Task: estimate the harmonic transition-state theory on r2SCAN+rVV10//rev-vdW-DF2 result for CH3CH2I* → CH2CH2I* + H* on Mo(110) precovered with 10.7 F/nm² (in-plane cell area 1.12 nm²) (remark: the same calculation in rev-vdW-DF2 missed its lab check on clean surfaces' barriers; the layer has a lower arrangement that the search missed; the barrier may be too high, as the path starts above the reactants' lowest state; the layer rearranges into a higher form than its reference, and a lower one may exist; any barrier to entering the layer is left out).
Answer: log10 of the probability of reaction per impinging gas molecule at 300 °C, provided the layer does not block it -2.2

Q: What does harmonic transition-state theory on rev-vdW-DF2 give for RhF6* → RhF5* + F* on Rh(111) precovered with 9.9 H/nm² (in-plane cell area 1.01 nm²) (remark: this method missed its lab check on clean surfaces' barriers; any barrier to entering the layer is left out; may be too fast, as any rise to the separated fragments isn't counted)?
A: The log10 of the probability of reaction per impinging gas molecule at 300 °C, provided the layer does not block it is 0.0.

Q: What does harmonic transition-state theory on r2SCAN+rVV10//rev-vdW-DF2 give for Ru(p-cymene)(1,3-cyclohexadiene)* → Ru(cyclo[C(C(CH3)2)CHCHC(CH3)CHCH])(1,3-cyclohexadiene)* + H* on the Ru(0001) surface bearing 5.7 CO per nm² (1.59 nm² cell, chd: 1,3-cyclohexadiene, cymene: p-cymene) (remark: the same calculation in rev-vdW-DF2 missed its lab check on clean surfaces' barriers; any barrier to entering the layer is left out; may be too fast, as any rise to the separated fragments isn't counted)?
A: The log10 of the probability of reaction per impinging gas molecule at 300 °C, provided the layer does not block it is 0.0.

Q: What does harmonic transition-state theory on rev-vdW-DF2 give for Ir(acac)3* ⟶ Ir(CH3C(O)CC(CH3)O)(acac)2* + H* over Ir(211) at a precoverage of 5.5 CH3 nm⁻² (1.82 nm² cell, acac: acetylacetonate) (remark: this method missed its lab check on clean surfaces' barriers; any barrier to entering the layer is left out; may be too fast, as any rise to the separated fragments isn't counted)?
A: The log10 of the probability of reaction per impinging gas molecule at 300 °C, provided the layer does not block it is -6.8.